Formula & Symmetry & System & Theory & Remark & Result \\
\hline
H$_{6}$AlO$_{4}$Br & #15 & chlorine atom occupying a bromine lattice site (Cl$_{Br}$), 1/4 substitution & r2SCAN meta-GGA & - & substitution energy E$_{sub}$ -0.30 eV \\
VW$_{3}$Cr$_{4}$(110) & #123 & 8.4 Å thick layer & DFT (PBEsol) & - & density of states within about 0.2 eV of the Fermi energy 0.914 states/eV per atom \\
Pt$_{5}$SbSi & #123 & - & PET-OMat-S (machine-learned potential) & - & volume 16.5 Å³/atom \\
SrTl$_{2}$SnCl$_{6}$ & #146 & bromine atom occupying a chlorine lattice site (Br$_{Cl}$) (site 2 of 2), 1/18 substitution & sX-LDA & - & theoretical largest energy gap near the Fermi level 3.866 eV; theoretical electronic gap between occupied and empty levels 3.866 eV \\
Ga3SeS2 & Cm & sheet, 2 layers & HSE06+D3(BJ) & - & theoretical E$_{g}$ (direct) 2.747 eV; directional harmonic mean hole mass ⟨1/m$_{h}$*⟩⁻¹ 4.514 m₀ \\
MoReS$_{3}$Se & #8 & neutral antisite molybdenum on the rhenium sublattice (Mo$_{Re}$) (next to 6 S), 24-atom cell, μ$_{i}$ = μ$_{i}$(pure element) & PET-MAD-S 1.6 (machine-learned potential) & doubtful: it includes the strain energy of another functional's geometry & formation enthalpy -2.08 eV \\
TiCu$_{2}$Al & #99 & neutral titanium-site vacancy (V$_{Ti}$) (site 2 of 3), 48-atom supercell & r2SCAN+D3(BJ) & - & density of states within about 0.4 eV of the Fermi energy 0.551 states/eV per atom \\
Ti$_{3}$RuPd$_{4}$(110) & #123 & 9.0 Å thick layer & HSE06 hybrid DFT & - & density of states within about 0.2 eV of the Fermi energy 0.501 states/eV per atom \\